Li2AuGe (space group F-43m), r2SCAN structure | LAK + Boltzmann transport with a constant mean free path (remark: the same calculation in r2SCAN missed its lab check) | apparent carrier concentration from the magnitude of the mean Hall coefficient at 295 K: 3.09 ×10²² cm⁻³ | Hall mobility μ_H at 295 K per nanometer of mean free path: 1.84 cm²/(V s)
aqueous reaction H2O + [B(OH)3(OSiH3)]⁻ → [B(OH)4]⁻ + SiH3(OH), un-ionized molecules at 1 M in pure water, without explicit solvation | ωB97M-V/SMD//B3LYP-D4 (remark: checked against only a few measurements) | change in Gibbs energy on reaction at 25 °C: 7.0 kJ/mol | change in electronic energy on reaction: 20.9 kJ/mol
Si0.5Ge0.5(100)-(2×1) with one Cl per dimer atom, etch step (*Si)SiCl3 + Cl(g) → *Si• + SiCl4(g) (Cl• breaking the last Si-Si back bond; once the site has reacted with 2 Cl2), 1.22 nm² slab cell | r2SCAN+rVV10 (remark: includes the strain of a crowded layer; one random arrangement of the alloy) | r(Si-Cl) at the TS, bond formed: 2.84 Å | Si-Si distance at the transition state, a bond that the reaction breaks: 2.58 Å | lower limit of the imaginary vibrational frequency at the transition state: 247 cm⁻¹
amorphous HfO2 with 6.7 OH per nm², carrying the product of O-H* + RuO4 → O-RuO3(OH)*, reaction RuO3(OH)* + H2 → RuHO2(OH)2*, 1.19 nm² cell, gas at 10 Pa | transition-state theory on rev-vdW-DF2//r2SCAN+rVV10 (remark: not checked against measurements; its electronic state is in doubt; one patch of a glass that a learned potential made; other bonds change too; with estimated vibrations) | common logarithm of the forward reaction rate coefficient (per second, from the adsorbed state) at 250 °C: -7.3
the gas-phase reaction BCl3 + NH3 → BCl2(NH2) + HCl | r2SCAN-D4//PBE0-D3(BJ) (remark: not checked against measurements; the barrier from the reactants' complex may be much higher) | single-step enthalpy barrier at 298 K from separated reactants: 4.5 kJ/mol
surface reaction SiCl2F2* → SiCl2F* + F* on the Si-terminated MnP-type RhSi(011) surface (axes b < a < c) | RPBE//rev-vdW-DF2 (remark: further bonds break past the saddle; the reactant is unbound in this method, so this means little) | energy barrier for the surface reaction from the adsorbed initial state: 1.00 eV
polar o-HfO2 co-doped with cation-site Ta (3.12%) and anion-site N (1.56%), unstressed, a single quasi-random Hf31TaO63N supercell, uniform P reversal in which polar and spacer layers trade places | r²SCAN (remark: not checked against measurements; another path to the same state is lower) | transition-state energy for polarization switching, relative to the initial polar state: 61.3 meV per formula unit
zinc-blende InAs, Cl in an interstitial position | r2SCAN+rVV10 with HSE06 band edges + a hydrogenic model with r2SCAN's band mass (remark: a lower state may be missing; spin-orbit coupling matters here, and is left out; this method missed its lab check) | (+/0) thermodynamic transition level above the valence band edge: 0.42 eV | (+/0) thermodynamic transition level below the conduction band edge: 0.00 eV
Cl⁻ formation from gas-phase AsCl by electron attachment with loss of atomic As | ωB97M-V//ωB97X-D3(BJ) (remark: not checked against measurements) | 0 K thermochemical limit for the reaction: -0.41 eV
polar orthorhombic (space group No. 29) ZrO2 co-substituted with Y (6.25% of cation sites) and Ti (3.12% of cation sites) plus compensating O-site vacancies (1.56% of O sites), mechanically free, single Zr29Y2TiO63 SQS, monodomain, long axis as 1, polarization as 3, sign of P taken from the fluorite reference | PBEsol (remark: not checked against measurements) | elastic constant C44: 73 GPa | elastic constant C55: 71 GPa | elastic constant C66: 106 GPa
ZnS (space group F-43m, no. 216), slip by 1/2[110] on (001), cut between adjacent atomic planes with a spacing of 1.35 Å | r²SCAN | magnitude of the slip vector: 3.812 Å
an adlayer of EtCp on Al/Ir-terminated IrAl(110), 1.79 nm² cell | rev-vdW-DF2 (remark: not checked against measurements; a forced packing, past saturation) | adsorbate formation energy averaged over the layer, 4.5 nm⁻², with chemical potentials set by CH4(g) and H2(g): 6.83 eV